compound, symmetry, theory, calculated E_g^dir − E_g (optimally tuned hybrid) [eV]
Bi6MoO12, R-3, "an optimally tuned hybrid (PBE-based, with a spin-orbit correction)", 0.33
HgRb2Se4Sn, I-42m, "an optimally tuned hybrid (PBE-based, with a spin-orbit correction)", 0.00
CdAlSbTe, R3m, "an optimally tuned hybrid (PBE-based, with a spin-orbit correction)", 0.00
Ba2Bi2O5, P21/c, "an optimally tuned hybrid (PBE-based, with a spin-orbit correction)", 0.05
CaAl2Si2-type As2BaMg2, -, "an optimally tuned hybrid (PBE-based, with a spin-orbit correction)", 0.50
Cu2MgGeSe4, I-42m, "an optimally tuned hybrid (PBE-based, with a spin-orbit correction)", 0.00
orthorhombic Mo3O12Sc2, -, "an optimally tuned hybrid (PBE-based, with a spin-orbit correction)", 0.08
PbAl2O4, Ama2, "an optimally tuned hybrid (PBE-based, with a spin-orbit correction)", 0.00